First-principles data

With rev-vdW-DF2//r²SCAN+rVV10, we obtain for HF-modified hydroxylated α-cristobalite SiO2(101), starting from 4.9 single silanols per nm² and adsorbing 1.2 HF per nm² (1.63 nm^2 surface supercell) a modification-induced vacuum level shift, measured against the potential deep inside the slab of 0.30 eV.

With HSE06 ΔSCF on r²SCAN geometries, we obtain for a Ge interstitial in diamond-cubic germanium (at the measured lattice, charge +2, atom: Ge with 10 Ge at 2.60 to 2.91 Å, part of the defect) (remark: such values missed their lab check; one k-point can split like atoms by about 0.3 eV) an EB(Ge 2p) − EB(Ge 2p, perfect crystal) of 1.43 eV.

Calculations on an In atom (neighbours O at 2.06, 2.10, 2.11, 2.15 and 2.41 Å; nearest metal In at 3.09 Å; 2.15 Å from the defect) at an O vacancy (charge +1; the missing O was bonded to 3 In; nearest metals In at 2.1 Å, In at 2.3 Å, In at 2.5 Å, Ga at 3.2 Å and Zn at 3.6 Å) in underdense amorphous InGaZnO4 of density 4.75 g/cm³ with LAK on r²SCAN geometries (remark: not checked against measurements; a learned potential made the glass; it may ionize in a larger cell; the isotropic part lacks core polarization; this form is never the stable one in HSE06) yield a ¹¹⁵In isotropic hyperfine coupling constant of 677 MHz, a ¹¹⁵In hyperfine interaction along the principal axis of weakest coupling of 663 MHz, a middle eigenvalue of the In-115 hyperfine matrix (ordered by magnitude) of 664 MHz and a principal value of A(¹¹⁵In) with the largest magnitude of 704 MHz.

With HSE06-D3(BJ)//r²SCAN+rVV10, we obtain for a neutral Sb atom on Ge's site in clean Ge(001)-2×1 (1.28 nm² cell) (remark: r2SCAN+rVV10 missed its lab check) an E_seg(9→1), top layer, negative = favourable of -1.11 eV, a segregation energy to the 2nd atomic layer from the 9th (negative = energetically favored) of -0.59 eV, an E_seg(9→3), inter-row site, negative = favourable of -0.41 eV, a segregation energy from layer 9 to layer 3 (beneath a dimer row), negative if favorable of -0.36 eV, an energy of the atom in the fourth layer between the dimer rows relative to the ninth layer of -0.37 eV and a segregation energy from the ninth to the fourth atomic layer (under a dimer row), negative if favourable of -0.33 eV.

Calculations on the 180° domain wall on (10-10) in wurtzite Al0.833Mg0.083Zr0.083N (the zigzag inversion boundary IDB*, one random arrangement of 216 sites) with r²SCAN+rVV10 yield a unit-cell edge a of a single domain of 3.174 Å and a single-domain lattice parameter c of 5.006 Å.

Calculations on the gas-phase dissociative electron attachment e⁻ + OsOCl4 → OsCl4⁻ + O with ωB97M-V//ωB97X-D3(BJ) (remark: not checked against measurements; far from the other functionals) yield a thermodynamic threshold (T = 0 K) of 0.25 eV.

Calculations on an O atom (neighbours Ga at 1.89 Å (which has 4 O), Ga at 1.89 Å (3 O), Ga at 1.90 Å (4 O); 3.35 Å from the defect) at an O vacancy holding one H (charge 0; as H on metal; the missing O was bonded to 3 Ga; nearest metals Ga at 1.7 Å, Ga at 1.9 Å, Ga at 2.1 Å, Ga at 3.4 Å and Ga at 3.5 Å) in a-GaZnO (Ga:Zn = 5:1) with LAK on r²SCAN geometries (remark: not checked against measurements; a learned potential made the glass; it may ionize in a larger cell; this form is never the stable one in HSE06) yield a ¹⁷O isotropic hyperfine coupling constant of -64.8 MHz, a smallest-magnitude principal value of the ¹⁷O hyperfine tensor of -59.3 MHz, a principal value of A(¹⁷O) with the second-largest magnitude of -59.4 MHz and a ¹⁷O hyperfine principal value (largest in magnitude) of -75.8 MHz.

With transition-state theory on optB88-vdW//r²SCAN+rVV10, we obtain for (dimethylamino)trimethylsilane adsorbed on disordered RuO2 layer on Ru(0001), with 3.8 OH per nm² (a model of ruthenium's native oxide) (1.57 nm² cell, gas at 10 Pa) (remark: not checked against measurements; includes a change of the surface's moments; includes a rearrangement of the surface; its electronic state is in doubt; one patch of a glass that a learned potential made) a log10 θ_mol,eq (fractional, non-reactive) at 250 °C of -2.4.